We ran r2SCAN+D3(BJ) on monoclinic HfMoSe4 [Cm] and found that its mean bond length between the Hf site and its 6 nearest neighbours is 2.648 Å. When monoclinic In2HfBr2I4 [C2/m] is calculated with HSE, the mean bond length between the Hf site and its 6 nearest neighbours is 2.759 Å. When monoclinic HfW2TaC4 [C2/m] is calculated with r²SCAN, the mean bond length between the Hf site and its 6 nearest neighbours is 2.254 Å. We ran HSE06+D3 on TiHf2S5Se [Cm] and found that its mean bond length between the Hf site and its 6 nearest neighbours is 2.533 Å. When monoclinic Hf2S2SeTe [P2_1/m] is calculated with GGA-PBEsol, the mean bond length between the Hf site and its 6 nearest neighbours is 2.643 Å. When monoclinic Hf3PtS6Se2 [C2/m] is calculated with r2SCAN+rVV10, the mean bond length between the Hf site and its 6 nearest neighbours is 2.576 Å. When monoclinic HfMo2S8 [C2/m] is calculated with r2SCAN+rVV10, the mean bond length between the Hf site and its 6 nearest neighbours is 2.504 Å. We ran r²SCAN on monoclinic LiHf3O6 [Cm] and found that its mean bond length between the Hf site and its 6 nearest neighbours is 2.110 Å.